When monolayer MoS2 on a polar monolayer of α-In2Se3 (√7×√7 on 2×2 cells, rotated by 19°, the polar layer strained to fit, the polar layer's dipole towards MoS2, which lies on its fourfold side) is calculated with optB86b-vdW (remark: not checked against measurements), the layer-layer binding energy is 17.58 meV/Å^2, the distance from the top atomic plane of the lower layer to the bottom atomic plane of the upper layer is 3.300 angstrom and the electric potential of the vacuum above relative to the vacuum below is 1.067 V.
We ran optB86b-vdW on untwisted (0°) bilayer InSe under in-plane interlayer translation from AbbA BccB to AbbA CaaC (-4% equibiaxial strain, bottom-up stacking notation, uppercase anions) (remark: not checked against measurements; sensitive to the choice of valence shells) and found that its layer-layer binding energy is 19.14 meV/Å^2, its energy barrier for interlayer sliding is 15.32 meV per unit cell, its interlayer slip barrier per unit interface area is 1.186 meV/Å^2 and its maximum interlayer shear stress is 267 MPa.
We ran optB86b-vdW on parallel-stacked bilayer BN sliding from the Ab Bc to the Ab Ca configuration (-2% equibiaxial strain, bottom-up stacking notation, uppercase anions) (remark: not checked against measurements; sensitive to the choice of valence shells) and found that its layer-layer binding energy is 24.61 meV/Å^2, its energy barrier for interlayer sliding is 4.03 meV per unit cell, its interlayer slip barrier per unit interface area is 0.769 meV/Å^2 and its maximum interlayer shear stress is 269 MPa.
When a 5-layer stack of WSe2 in AbA BcB CbC BcB CaC stacking (stacking written from the bottom layer up, anion sites capitalized) is calculated with LDA (remark: not checked against measurements; the LDA lacks long-range dispersion), the interlayer binding energy per unit area per interface is 12.93 meV/Å^2.
When a 3-layer stack of α-In2Se3 (fourfold side down) in AbBcA CbBaC AbBcA stacking (stacking written from the bottom layer up, anion sites capitalized) is calculated with optB86b-vdW (remark: not checked against measurements; rough, as the gap is nearly or fully closed), the interlayer binding energy per unit area per interface is 20.61 meV/Å^2, the electrostatic potential offset between vacuum plateaus (top minus bottom) is -2359.4 mV and the 2D electric polarization along the upward surface normal is -20.891 pC/m.
We ran r2SCAN+rVV10 on an antiparallel bilayer of WS2 sliding from AbA BaB to AbA CbC stacking (stacking written from the bottom layer up, anion sites capitalized) (remark: not checked against measurements) and found that its layer-layer binding energy in the AbA BaB registry is 21.96 meV/Å^2, its activation barrier Ea for lateral sliding from the AbA BaB stacking order is 21.95 meV per unit cell, its sliding barrier per unit area Eb/A from AbA BaB stacking is 2.517 meV/Å^2, its energy barrier to leaving the AbA CbC stacking order by sliding is 4.58 meV per unit cell and its peak interlayer shear stress on sliding from AbA BaB stacking is 561 MPa.
We ran optB86b-vdW on 1L-BN on polar 1L-CuBiP2Se6 (√7×√7 BN on the Cu side of the 1×1 polar layer, rotated 19°, polar layer strained to match and polarized toward the interface) (remark: not checked against measurements) and found that its layer-layer binding energy is 19.30 meV/Å^2, its distance from the top atomic plane of the lower layer to the bottom atomic plane of the upper layer is 3.410 angstrom and its electric potential of the vacuum above relative to the vacuum below is 0.485 V.
We ran rev-vdW-DF2 on a bilayer of α-In2Se3-type Ga2Se3 (fourfold side down) on α-In2Se3-type Ga2Se3 (fourfold side up) sliding from AcBbA BaAcB to AcBbA CbBaC stacking (stacking written from the bottom layer up, anion sites capitalized) (remark: not checked against measurements; sensitive to the choice of valence shells) and found that its interlayer binding energy (in AcBbA CbBaC stacking) is 16.12 meV/Å² and its peak interlayer shear stress (out of AcBbA CbBaC stacking) is 334 MPa.
When an antiparallel bilayer of HfS2 sliding from AbC AcB to AbC BaC stacking (at -2% biaxial strain, sites lettered from the bottom, anions in capitals) is calculated with LDA (remark: not checked against measurements; the LDA lacks long-range dispersion), the layer-layer binding energy is 11.28 meV/Å^2.
When an antiparallel bilayer of PtS2 sliding from AbC AcB to AbC BaC stacking (at +4% biaxial strain, sites lettered from the bottom, anions in capitals) is calculated with LDA (remark: not checked against measurements; the LDA lacks long-range dispersion), the layer-layer binding energy is 16.22 meV/Å^2.
When a parallel H-MoTe2 homobilayer along the lateral displacement pathway from AbA BcB to AbA CaC (-4% equibiaxial strain, bottom-up stacking notation, uppercase anions) is calculated with optB86b-vdW (remark: not checked against measurements; sensitive to the choice of valence shells), the layer-layer binding energy is 25.31 meV/Å^2, the energy barrier for interlayer sliding is 17.58 meV per unit cell, the interlayer slip barrier per unit interface area is 1.779 meV/Å^2 and the maximum interlayer shear stress is 461 MPa.
We ran r2SCAN+rVV10 on a stack of α-In2Se3-type In2S3 (fourfold side up), α-In2Se3-type In2S3 (fourfold side down) and α-In2Se3-type In2S3 (fourfold side down) (bottom to top) in AcBbA BaAcB AbBcA stacking (stacking written from the bottom layer up, anion sites capitalized) (remark: not checked against measurements; rough, as the gap is nearly or fully closed) and found that its interlayer binding energy per unit area per interface is 15.81 meV/Å^2, its electrostatic potential offset between vacuum plateaus (top minus bottom) is -1338.2 mV and its 2D electric polarization along the upward surface normal is -11.849 pC/m.
We ran LDA on AbA-BcB-CaC-AbA stacked 4-layer MoSe2 (stacking written from the bottom layer up, anion sites capitalized) (remark: not checked against measurements; the LDA lacks long-range dispersion) and found that its interlayer binding energy per unit area per interface is 12.91 meV/Å^2.
When a 5-layer stack of MoS2 in AbA BaB AcA BaB AbA stacking (sites lettered from the bottom, anions in capitals) is calculated with r2SCAN+rVV10 (remark: not checked against measurements), the interlayer binding energy per unit area per interface is 22.24 meV/Å^2, the electrostatic potential offset between vacuum plateaus (top minus bottom) is 0.0 mV and the 2D electric polarization along the upward surface normal is 0.000 pC/m.
When an antiparallel bilayer of PtSe2 sliding from AbC AcB to AbC BaC stacking (sites lettered from the bottom, anions in capitals) is calculated with optB86b-vdW (remark: not checked against measurements; sensitive to the choice of valence shells), the layer-layer binding energy is 24.67 meV/Å^2, the energy barrier for interlayer sliding is 30.19 meV per unit cell, the interlayer slip barrier per unit interface area is 2.533 meV/Å^2 and the maximum interlayer shear stress is 602 MPa.
We ran LDA on a parallel SnSe2-on-ZrSe2 heterobilayer sliding from the AbC AbC to the AbC BcA configuration (site letters run upward, cations lowercase and anions uppercase, layers constrained to equal in-plane lattice constants) (remark: not checked against measurements; the LDA lacks long-range dispersion) and found that its interlayer binding energy (in AbC AbC stacking) is 14.05 meV/Å².